## In4GaP2Sb3 [R3m], +0.8% uniaxial strain along [0001]
PET-OMat-S (machine-learned potential) results
strain-induced change in total energy: 0.445 meV/atom
uniaxial stress σ (positive in tension): 0.585 GPa

## Bi1 Sb3 Te6 [Cm], +1% biaxial strain in the (100) plane
PBE+D3(BJ) results
strain-induced change in total energy: 0.842 meV/atom
average of the two in-plane principal stresses (tension taken as positive): 0.416 GPa

## cubic boron nitride, -1.2% uniaxial strain along [110]
r²SCAN results
strain-induced change in total energy: 2.527 meV/atom
uniaxial stress σ (positive in tension): -11.60 GPa

## Mg1 O4 Zn3 [Pm], +4.5% shear strain between [100] and [001]
rigid-ion Morse (force field) results
strain-induced change in total energy: 3.105 meV/atom
shearing stress (τ): 1.889 GPa

## WMoS4 [P-6m2], -2% biaxial strain in the (0001) plane
LDA results
strain-induced change in total energy: 13.91 meV/atom
average of the two in-plane principal stresses (tension taken as positive): -6.847 GPa

## Al1 In1 N4 Sc2 [P4̄m2], -0.75% biaxial strain in the (001) plane
PET-MAD-S 1.6+D3(BJ) (machine-learned potential) results
strain-induced change in total energy: 0.635 meV/atom
average of the two in-plane principal stresses (tension taken as positive): -1.018 GPa

## Na6ZnSn2 [C2/m], +3.6% biaxial strain in the (010) plane
PET-OMat-S (machine-learned potential) results
strain-induced change in total energy: 7.461 meV/atom
average of the two in-plane principal stresses (tension taken as positive): 1.094 GPa

## Ge1 N8 Si2 Sn3 [Pm], +2% uniaxial strain along [001]
GGA-PBE results
strain-induced change in total energy: 2.424 meV/atom
uniaxial stress σ (positive in tension): 2.942 GPa

## Al2 N1 P1 [P3m1], -1.2% biaxial strain in the (10-10) plane
LDA results
strain-induced change in total energy: 2.918 meV/atom
average of the two in-plane principal stresses (tension taken as positive): -2.872 GPa

## 3C-SiC [F-43m], -2% biaxial strain in the (001) plane
MACE-MPA-0+D3(BJ) (machine-learned potential) results
strain-induced change in total energy: 9.788 meV/atom
average of the two in-plane principal stresses (tension taken as positive): -7.767 GPa

## Mg2SiGeN4 [Pc], +1.5% biaxial strain in the (010) plane, other dimensions held
MACE-MPA-0 (machine-learned potential) results
strain-induced change in total energy: 5.963 meV/atom
average of the two in-plane principal stresses (tension taken as positive): 5.370 GPa

## wurtzite indium(III) antimonide [P6₃mc], +0.75% shear strain between [1-100] and [11-20]
LDA results
strain-induced change in total energy: 0.092 meV/atom
shearing stress (τ): 0.138 GPa

## Hf1 K1 La1 O6 Ti1 [Pmm2], +1.2% biaxial strain in the (100) plane
MACE-MPA-0 (machine-learned potential) results
strain-induced change in total energy: 2.851 meV/atom
average of the two in-plane principal stresses (tension taken as positive): 2.733 GPa

## O4 Si1 Sn1 [P2], +2% biaxial strain in the (001) plane
GGA-PBE results
strain-induced change in total energy: 2.154 meV/atom
average of the two in-plane principal stresses (tension taken as positive): 1.082 GPa

## SrSnO₃ (strontium stannate) [Imma], +2.4% uniaxial strain along [100]
PET-OMat-S (machine-learned potential) results
strain-induced change in total energy: 4.952 meV/atom
uniaxial stress σ (positive in tension): 4.763 GPa

## Hf1 N1 Ti1 [Cmmm], -2% biaxial strain in the (100) plane
PET-MAD-S 1.6 (machine-learned potential) results
strain-induced change in total energy: 16.28 meV/atom
average of the two in-plane principal stresses (tension taken as positive): -9.780 GPa

## Ge3 Si6 Sn7 [Pm], +3% biaxial strain in the (010) plane
PET-MAD-S 1.6 (machine-learned potential) results
strain-induced change in total energy: 15.86 meV/atom
average of the two in-plane principal stresses (tension taken as positive): 3.058 GPa

## Bi2 Mn1 Te4 [R3̄m], +3% uniaxial strain along [11-20]
PET-OMat-S+D3(BJ) (machine-learned potential) results
remark: not the ground state
strain-induced change in total energy: 3.542 meV/atom
uniaxial stress σ (positive in tension): 1.234 GPa

## Al2 Li1 Na1 O4 [Pc], -1% biaxial strain in the (100) plane
MACE-MPA-0 (machine-learned potential) results
strain-induced change in total energy: 1.119 meV/atom
average of the two in-plane principal stresses (tension taken as positive): -1.582 GPa

## InGaAsSb [R3m], +1% biaxial strain in the (0001) plane
PET-OMat-S (machine-learned potential) results
strain-induced change in total energy: 1.969 meV/atom
average of the two in-plane principal stresses (tension taken as positive): 1.035 GPa

## Sn5Si3 [Cm], +0.75% shear strain between [010] and [001]
optB88-vdW results
strain-induced change in total energy: 0.152 meV/atom
shearing stress (τ): 0.219 GPa

## tetragonal germania, +2% uniaxial strain along [001]
rigid-ion Morse (force field) results
strain-induced change in total energy: 5.172 meV/atom
uniaxial stress σ (positive in tension): 8.663 GPa

## C1 N1 Zr2 [P4/mmm], +1.5% uniaxial strain along [100]
PET-MAD-S 1.6 (machine-learned potential) results
strain-induced change in total energy: 2.874 meV/atom
uniaxial stress σ (positive in tension): 4.959 GPa

## Ge1 Si3 Ti1 Zr1 [C2], -1% biaxial strain in the (001) plane
PET-OMat-S (machine-learned potential) results
strain-induced change in total energy: 2.678 meV/atom
average of the two in-plane principal stresses (tension taken as positive): -2.710 GPa

## Ba2SnTiO6 [P4/mmm], +1% uniaxial strain along [100], other dimensions held
PET-OMat-S (machine-learned potential) results
strain-induced change in total energy: 1.082 meV/atom
uniaxial stress σ (positive in tension): 2.445 GPa

## Ga1 In1 N2 [R3̄m], -3.6% biaxial strain in the (0001) plane, other dimensions held
PET-MAD-S 1.6 (machine-learned potential) results
strain-induced change in total energy: 53.12 meV/atom
average of the two in-plane principal stresses (tension taken as positive): -23.44 GPa

## O8 Ru3 Ti1 [P2/m], -3% biaxial strain in the (001) plane, other dimensions held
SevenNet-l3i5 (machine-learned potential) results
strain-induced change in total energy: 32.70 meV/atom
average of the two in-plane principal stresses (tension taken as positive): -16.16 GPa

## rhombohedral BaTiO3 [R3m], -0.8% biaxial strain in the (0001) plane
optB86b-vdW+U results
remark: doubtful
strain-induced change in total energy: 2.307 meV/atom
average of the two in-plane principal stresses (tension taken as positive): -3.219 GPa

## Ge1 N4 Si2 [P2₁/m], +1% biaxial strain in the (100) plane, other dimensions held
PET-OMat-S (machine-learned potential) results
strain-induced change in total energy: 3.512 meV/atom
average of the two in-plane principal stresses (tension taken as positive): 4.907 GPa

## CuPt-ordered InAlP2 [R3m], -4.5% biaxial strain in the (0001) plane
PBEsol+D3(BJ) results
strain-induced change in total energy: 49.95 meV/atom
average of the two in-plane principal stresses (tension taken as positive): -8.230 GPa

## TiSnO4 [Pnc2], -1.6% uniaxial strain along [010]
rigid-ion Morse (force field) results
strain-induced change in total energy: 2.007 meV/atom
uniaxial stress σ (positive in tension): -3.562 GPa

## Cs1 K2 [P6₃/mmc], -3% biaxial strain in the (0001) plane
GGA-PBEsol results
remark: doubtful
strain-induced change in total energy: 6.901 meV/atom